crystal; theory; result
GaInSb2 at −1.9% strain; VASP (HSE06, coarse mesh); "radiative coefficient B 1.40 10⁻¹⁰ cm³/s; log10 of the direct electron Auger coefficient Cn -27.09 cm⁶/s; height of the lowest X or L valley 0.236 eV"
In2AsP; golden rule on k·p from HSE with spin-orbit coupling, exact exchange interpolated by composition; radiative coefficient B 0.587 10⁻¹⁰ cm³/s
Ga3InSb4 at +1.2% strain; VASP (HSE06, coarse mesh); "radiative coefficient B 0.551 10⁻¹⁰ cm³/s; log10 of the direct hole Auger coefficient Cp -26.02 cm⁶/s; height of the lowest X or L valley 0.394 eV"